{"compound": "AgInTeSe", "space_group": "Pmm2", "method": "PBEsol", "V/N [A^3/atom]": 30.0}
{"compound": "CsNaF2", "space_group": "R-3m", "system": "(11-20) surface, 9.5 Å film", "method": "r2SCAN", "electron affinity (EA) [eV]": 0.45}
{"compound": "SrCuNiAs2", "space_group": "I-4m2", "method": "PBEsol", "V/N [A^3/atom]": 17.6}
{"compound": "WMoC2", "space_group": "Pmm2", "method": "r2SCAN", "DOS near E_F (about ±0.4 eV) [states/eV per atom]": 0.171}